First-principles data

crystal  space group  system  functional  remark  result  measured
trigonal WNb2CrN4  #164  -  revPBE  not the ground state  density of states within about 0.2 eV of the Fermi energy 0.362 states/eV per atom; spin polarisation near the Fermi level 4.60 %; largest local magnetic moment (spin contribution) 1.162 μB  -
hexagonal Sr3CrN3  #176  [1-100] axis strained uniaxially by +3%  DFT (PBE)  -  density of states within about 0.4 eV of the Fermi energy 0.258 states/eV per atom; E_strained − E_unstrained 2.575 meV per atom; longitudinal stress in uniaxial tension (+) or compression (−) 1.345 GPa  -
monoclinic CuBeN  #14  -  DFT (PBEsol)  -  mass density 4.825 g/cc; ⟨dNN⟩ 1.732 Å; length of lattice vector a 4.624 Å; b-axis length 4.735 Å; c 5.596 Å; interaxial angle β in the conventional cell 103.5 degrees  -
cubic MnAg  #221  in the unit cell of CdAg  DFT (PBEsol)  -  bulk elastic modulus 52 GPa  -
LiBeAs  P4/nmm  -  PET-OMat-S (machine-learned potential)  -  Hill shear modulus 41.17 GPa; Hill Young's modulus EH 100.6 GPa; elastic stiffness coefficient c11 158.9 GPa; elastic stiffness coefficient c12 13.88 GPa; elastic stiffness coefficient c13 24.65 GPa; elastic stiffness coefficient c33 103.8 GPa  -
tetragonal Ni2PCl  #115  (001) plane strained biaxially by +2%  DFT (PBE)  -  relative change in the (001) interplanar spacing -1.354 %  -
Rb3Au3Sb2  R-3m  -  HSE06@PBE  -  computed minimum direct energy gap 1.669 eV  -
monoclinic Y2GeSiO7  #8  [001] axis strained uniaxially by +1.5%  DFT (PBE)  -  E_strained − E_unstrained 0.987 meV per atom; longitudinal stress in uniaxial tension (+) or compression (−) 1.668 GPa  -
tetragonal ZrO2  -  +1.12% shear deformation between [110] and [001]  GLLB-SC  doubtful  harmonic mean of the directional hole effective masses 1.632 m0  -
IrCo5  Cmmm  -1% uniaxial strain along [100]  DFT (PBEsol)  -  longest Co–neighbour distance in the first coordination sphere 2.537 Å; mean transverse normal strain 0.376 %  -
monoclinic Ti4Ni4GeSi3  #6  -  DFT-LDA  doubtful: it includes the strain energy of another functional's geometry  ΔHf -0.88 eV per atom  -
trigonal Sc2O3  #164  -  DFT (PBE)  doubtful: it includes the strain energy of another functional's geometry  ΔHf -3.40 eV per atom  Sc2O3 (Ia-3): formation enthalpy = -1905 kJ/mol